| compound | symmetry | system | functional | remark | result |
|---|---|---|---|---|---|
| Cs2SiCl2F4 | I4/mmm | - | r2SCAN meta-GGA | - | calculated energy gap 6.21 eV |
| Mo2Pt3Au3 | P4mm | - | GGA-PBE | - | bulk modulus 201 GPa |
| HfTiS4 | Pc | - | GGA-PBE | - | harmonic mean of the directional hole effective masses 0.408 m0 |
| Ga8Te2Se3S3 | P3m1 | - | PBE+D3 | - | calculated energy gap 0.19 eV |
| Tl6TeO6 (0001) surface | R-3 | 3.7 Å film | GGA-PBE | - | IP 5.25 eV |
| 2H-MoTe2 | P63/mmc | 2D sheet, 2 layers | rev-vdW-DF2 | - | conduction-band effective mass 0.54 m0 |
| HfSiC2 | P3m1 | phosphorus-for-carbon substitution (site 3 of 6), 16.7% P | GGA-PBE | doubtful | total spin moment ms of the cell 0.086 μ_B; largest local spin magnetic moment μ_spin 0.012 μ_B |
| Bi3SbTe6 | Pm | - | PET-OMat-S+D3(BJ) (machine-learned potential) | - | volume per atom 33.4 Å³/atom |